Computed values

formula  case  method  remark  result
OH-terminated a-MoO₃ (4.1 OH/nm²) as a model for molybdenum native oxide  bis(cyclopentadienyl)dihydridomolybdenum adsorbed, 1.46 nm² surface unit cell, gas-phase pressure of 10 Pa  transition-state theory on optB88-vdW//r2SCAN+rVV10  not checked against measurements; one patch of a glass that a learned potential made  log10 of the equilibrium fractional coverage by the intact molecule, ignoring reactions (250 °C) 0.0
solid Ti(C15H27NSi)(C4H6) (C15H27NSi has SMILES Cc1c(C)c(C)[c-]([Si](C)(C)[N-]C(C)(C)C)c1C, C4H6 has SMILES C=CC=C)  molecular crystal, space group P212121, 4 formula units per primitive cell, an ordered model of a disordered crystal  rev-vdW-DF2  this method missed its lab check on differences between like compounds; this functional's sublimation energies depend on the pseudopotentials  static sublimation energy (no vibrations) 126.3 kJ/mol; sublimation enthalpy at 298 K (estimated as the static energy minus 2RT) 121.3 kJ/mol; energy to separate the crystal into unrelaxed molecules 128.4 kJ/mol; energy change of a free molecule on relaxing from its shape in the crystal -2.1 kJ/mol
bare alpha-Al₂O₃(0001)  reaction Al(CH3COO)3* + 3 H* (on O) → Al vacancy holding 3 H + Al(CH3COO)3(g) at a top Al atom (originally bonded to 3 O), 1.37 nm² supercell  HSE06-D3(BJ)//r2SCAN+rVV10  not checked against measurements; a state may be metastable  desorption energy of the etch product 6.28 eV
mixed-dimer (2×4) reconstruction of clean GaP(001)  reaction SiH4(g) → SiH3* + H* (dissociative adsorption; SiH3 goes to the P atom and H to the Ga atom) at the two atoms of one dimer (bare Ga and bare P), 2.36 nm² supercell  HSE06-D3(BJ)//r2SCAN+rVV10  r2SCAN+rVV10 missed its lab check on barriers  activation barrier (from the adsorbed state) 0.58 eV; transition-state energy (relative to the separated reactants) 0.28 eV; reverse barrier 1.31 eV; overall barrier (largest rise from any state to a later one) 0.58 eV